* chlorine-covered α-cristobalite SiO2(101) at 4.9 Cl atoms/nm², etch step (*O)3SiCl + Cl2(g) → (*O)2SiCl2 + *OCl (Cl2 breaking the Si-O back bond), lateral cell size: 1.63 nm²: r²SCAN+rVV10 change in outward dipole moment per cell from the initial surface to the adsorbed products 0.01 e Å
* GaN(10-10) surface with one NH2 bonded to each topmost Ga atom and one H to each topmost N atom, reaction N-H* + TiCl4 → N-TiCl3* + HCl (first ligand exchange), computational cell spanning 0.99 nm^2: r²SCAN+rVV10 difference in surface-normal dipole per cell, reacted surface without any gaseous product minus the step's starting surface (positive towards the vacuum) -0.83 e Å
* Ge(110) surface with each topmost Ge atom bonded to one H atom, etch step (*Ge)(*GeH)2Ge• + CF4(g) → (*Ge)(*GeH)2GeF + CF3(g) (the dangling bond taking F from CF4), lateral cell size: 1.36 nm²: r²SCAN+rVV10 outward dipole moment of the cell at the TS relative to the unreacted surface 0.02 e Å, TS Hirshfeld charge (reacting Ge atom) 0.10 e, TS Hirshfeld charge (reacting C atom) 0.32 e, TS Hirshfeld charge (reacting F atom) -0.20 e, shift in the out-of-plane dipole per cell relative to the pre-step surface (positive toward vacuum, after reaction and loss of any volatile product) -0.14 e Å